DFT results

formula  space group  theory  energy of mixing from PbSnSSe and PbSnTeSe in the P21/m structure [meV/atom]
monoclinic Pb2 S1 Se2 Sn2 Te1  Pm, monoclinic  DFT-HSE06  14.28